r2SCAN meta-GGA gives vanadium monosulfide (space group #59) (temperature: 300, grain: 20) a share of the heat-carrying phonons' scattering that is by four-phonon collisions at 300 K by the Boltzmann equation in r2SCAN of 9.8 % and a free path beyond which half of the heat is carried at 300 K by the Boltzmann equation in r2SCAN of 28.8 nm.
r2SCAN+rVV10 gives Mn3VS4 (space group Pm-3m) (temperature: 300) a share of the heat-carrying phonons' scattering that is by four-phonon collisions at 300 K by the Boltzmann equation in r2SCAN of 19.0 % and a free path beyond which half of the heat is carried at 300 K by the Boltzmann equation in r2SCAN of 158.0 nm.
r2SCAN+rVV10 predicts that VMoTe2Cl2 (space group #156) (temperature: 300, grain: 50) has a share of the heat-carrying phonons' scattering that is by four-phonon collisions at 300 K by the Boltzmann equation in r2SCAN of 7.9 %, a free path beyond which half of the heat is carried at 300 K by the Boltzmann equation in r2SCAN of 69.3 nm and a share of the lattice thermal conductivity in r2SCAN with dispersion forces at 300 K that is left in grains of 50 nm of 44 %.
r2SCAN+rVV10 predicts that nickel phosphorus trisulfide (space group #12) (temperature: 300) has a share of the heat-carrying phonons' scattering that is by four-phonon collisions at 300 K by the Boltzmann equation in r2SCAN of 4.7 % and a free path beyond which half of the heat is carried at 300 K by the Boltzmann equation in r2SCAN of 58.2 nm.
r2SCAN+rVV10 gives Cs3In10Sb7 (space group Cc) (temperature: 300) a share of the heat-carrying phonons' scattering that is by four-phonon collisions at 300 K by the Boltzmann equation in r2SCAN of 17.1 % and a free path beyond which half of the heat is carried at 300 K by the Boltzmann equation in r2SCAN of 10.6 nm.
r2SCAN meta-GGA predicts that vanadium monoxide (space group #59) (temperature: 300) has a share of the heat-carrying phonons' scattering that is by four-phonon collisions at 300 K by the Boltzmann equation in r2SCAN of 5.9 % and a free path beyond which half of the heat is carried at 300 K by the Boltzmann equation in r2SCAN of 54.0 nm.
r2SCAN+rVV10 gives NiPtS2Cl2 (space group P-3m1) (temperature: 300) a share of the heat-carrying phonons' scattering that is by four-phonon collisions at 300 K by the Boltzmann equation in r2SCAN of 7.1 % and a free path beyond which half of the heat is carried at 300 K by the Boltzmann equation in r2SCAN of 97.0 nm.
r2SCAN meta-GGA predicts that ZnNi2O3 (space group #164) (temperature: 300) has a share of the heat-carrying phonons' scattering that is by four-phonon collisions at 300 K by the Boltzmann equation in r2SCAN of 9.2 %, a free path beyond which half of the heat is carried at 300 K by the Boltzmann equation in r2SCAN of 42.8 nm and a rise in the lattice thermal conductivity in r2SCAN at 300 K with one isotope of each element of 2.4 %.
r2SCAN meta-GGA gives KRuO3 (space group #221) (temperature: 300) a share of the heat-carrying phonons' scattering that is by four-phonon collisions at 300 K by the Boltzmann equation in r2SCAN of 10.6 %, a free path beyond which half of the heat is carried at 300 K by the Boltzmann equation in r2SCAN of 11.4 nm and a rise in the lattice thermal conductivity in r2SCAN at 300 K with one isotope of each element of 1.8 %.
r2SCAN meta-GGA predicts that Si41C39 (space group #81) (temperature: 300) has a share of the heat-carrying phonons' scattering that is by four-phonon collisions at 300 K by the Boltzmann equation in r2SCAN of 1.2 % and a free path beyond which half of the heat is carried at 300 K by the Boltzmann equation in r2SCAN of 928.2 nm.
r2SCAN meta-GGA gives vanadyl sulfate (space group #14) (temperature: 300) a share of the heat-carrying phonons' scattering that is by four-phonon collisions at 300 K by the Boltzmann equation in r2SCAN of 12.7 % and a free path beyond which half of the heat is carried at 300 K by the Boltzmann equation in r2SCAN of 39.8 nm.
r2SCAN meta-GGA predicts that barium tetragermanate (space group #150) (temperature: 300) has a share of the heat-carrying phonons' scattering that is by four-phonon collisions at 300 K by the Boltzmann equation in r2SCAN of 7.3 % and a free path beyond which half of the heat is carried at 300 K by the Boltzmann equation in r2SCAN of 30.1 nm.
r2SCAN meta-GGA predicts that ZrCuSiAs-type LaMnAsO (temperature: 300) has a share of the heat-carrying phonons' scattering that is by four-phonon collisions at 300 K by the Boltzmann equation in r2SCAN of 6.0 % and a free path beyond which half of the heat is carried at 300 K by the Boltzmann equation in r2SCAN of 40.2 nm.
r2SCAN meta-GGA predicts that delafossite CuScO2 (space group R-3m) (temperature: 300) has a share of the heat-carrying phonons' scattering that is by four-phonon collisions at 300 K by the Boltzmann equation in r2SCAN of 17.4 %, a free path beyond which half of the heat is carried at 300 K by the Boltzmann equation in r2SCAN of 76.2 nm and a rise in the lattice thermal conductivity in r2SCAN at 300 K with one isotope of each element of 2.1 %.
r2SCAN meta-GGA predicts that LiAlW7Si13N28 (space group #146) (temperature: 300) has a share of the heat-carrying phonons' scattering that is by four-phonon collisions at 300 K by the Boltzmann equation in r2SCAN of 2.8 % and a free path beyond which half of the heat is carried at 300 K by the Boltzmann equation in r2SCAN of 349.2 nm.
r2SCAN meta-GGA gives In2P12N21 (space group C2/m) (temperature: 300) a share of the heat-carrying phonons' scattering that is by four-phonon collisions at 300 K by the Boltzmann equation in r2SCAN of 6.4 % and a free path beyond which half of the heat is carried at 300 K by the Boltzmann equation in r2SCAN of 18.7 nm.
r2SCAN meta-GGA predicts that PbNd3Hf3SbO14 (space group #152) (temperature: 300) has a share of the heat-carrying phonons' scattering that is by four-phonon collisions at 300 K by the Boltzmann equation in r2SCAN of 17.0 % and a free path beyond which half of the heat is carried at 300 K by the Boltzmann equation in r2SCAN of 1.9 nm.
r2SCAN meta-GGA predicts that MnGe7O16 (space group #71) (temperature: 300) has a share of the heat-carrying phonons' scattering that is by four-phonon collisions at 300 K by the Boltzmann equation in r2SCAN of 2.6 % and a free path beyond which half of the heat is carried at 300 K by the Boltzmann equation in r2SCAN of 101.1 nm.
r2SCAN meta-GGA predicts that KNbMo2Si6N12 (space group #189) (temperature: 300) has a share of the heat-carrying phonons' scattering that is by four-phonon collisions at 300 K by the Boltzmann equation in r2SCAN of 4.3 % and a free path beyond which half of the heat is carried at 300 K by the Boltzmann equation in r2SCAN of 82.8 nm.
r2SCAN+rVV10 predicts that Ba2Pr3As4Br (space group R-3m) (temperature: 300) has a share of the heat-carrying phonons' scattering that is by four-phonon collisions at 300 K by the Boltzmann equation in r2SCAN of 16.5 % and a free path beyond which half of the heat is carried at 300 K by the Boltzmann equation in r2SCAN of 21.6 nm.
r2SCAN meta-GGA gives GdSiBO5 (space group P21/c) (temperature: 300) a share of the heat-carrying phonons' scattering that is by four-phonon collisions at 300 K by the Boltzmann equation in r2SCAN of 2.6 % and a free path beyond which half of the heat is carried at 300 K by the Boltzmann equation in r2SCAN of 90.8 nm.
r2SCAN meta-GGA predicts that Cs2VSe3 (space group #63) (temperature: 300) has a share of the heat-carrying phonons' scattering that is by four-phonon collisions at 300 K by the Boltzmann equation in r2SCAN of 16.0 % and a free path beyond which half of the heat is carried at 300 K by the Boltzmann equation in r2SCAN of 3.0 nm.
r2SCAN meta-GGA predicts that Dy6ReO12 (space group #14) (temperature: 300) has a share of the heat-carrying phonons' scattering that is by four-phonon collisions at 300 K by the Boltzmann equation in r2SCAN of 22.3 % and a free path beyond which half of the heat is carried at 300 K by the Boltzmann equation in r2SCAN of 10.0 nm.
r2SCAN meta-GGA predicts that PtSe (space group #135) (temperature: 300) has a share of the heat-carrying phonons' scattering that is by four-phonon collisions at 300 K by the Boltzmann equation in r2SCAN of 8.9 % and a free path beyond which half of the heat is carried at 300 K by the Boltzmann equation in r2SCAN of 187.3 nm.